Calculated properties

- CuPt-ordered InP0.5As0.5(11-20) (space group R3m, no. 160), slab thickness = 8.5 Å: PBE0@PBE E_vac − E_CBM 3.4 eV
- SnBiSbS4, free-standing 2D crystal: LAK (remark: doubtful) E_vac − E_CBM 4.9 eV
- KMgBi(100) (space group P4/nmm, no. 129), slab thickness = 12.2 Å: r²SCAN E_vac − E_CBM 2.8 eV
- aluminum arsenide(110), slab thickness = 4.1 Å: HSEsol E_vac − E_CBM 3.5 eV [measured: AlAs (zincblende, F-43m): electron affinity 3.51 eV (298 K)]
- ordered Mg2Si0.5Ge0.5(101) (space group P4/mmm, no. 123), slab thickness = 3.6 Å: LDA E_vac − E_CBM 3.0 eV
- In4TeSeS2 (space group Pm, no. 6), free-standing 2D crystal, layer count 2: LDA (remark: doubtful) E_vac − E_CBM 4.5 eV
- hafnium disulfide, free-standing 2D crystal: HSE06@PBE E_vac − E_CBM 4.8 eV
- ordered In0.8Al0.2P(11-20) (space group R3m, no. 160), slab thickness = 4.1 Å: LDA E_vac − E_CBM 3.9 eV